First-principles data

| Crystal | System | Functional | Remark | Result |
|---|---|---|---|---|
| polar orthorhombic (Pca21) HfO2 with La on 3.12% of the cation sites and F on 1.56% of the anion sites | stress-free, one quasi-random Hf31LaO63F cell, uniform polarization reversal through the tetragonal structure | LDA | the same calculation in r2SCAN+rVV10 missed its lab check; the tetragonal structure is distorted; real films switch at far lower fields | intrinsic coercive field from the path's steepest slope (forward) 21.2 MV/cm; intrinsic coercive field from the path's steepest slope (backward) 17.9 MV/cm |
| wurtzite-structure AlN with 33.3% of its cation sites occupied by Yb | 0 GPa, Al32Yb16N48 quasirandom supercell, single configuration | LDA | the same calculation in r2SCAN+rVV10 missed its lab check | optical permittivity perpendicular to c 5.42; optical permittivity along c 5.60 |
| clean Cu(111) | intact adsorbed acetone, coverage 1.14 × 10¹⁴ cm⁻² | r²SCAN on r²SCAN+rVV10 geometries | - | work function with the adsorbate 3.29 eV |
| Si | scandium in an interstitial position (Sc_i), charge +1, spin 1, about C3v symmetry, nucleus: Si with 4 Si at 2.34 to 2.45 Å and 1 Sc at 2.82 Å, 2.82 Å from the atom with the most spin, mean of 3 alike | PBEsol on HSE06 geometries | the ground state is unsure; the isotropic part lacks core polarization | isotropic ²⁹Si hyperfine coupling a -1.32 MHz; axial ²⁹Si hyperfine coupling b (A∥ = a + 2b) -3.71 MHz |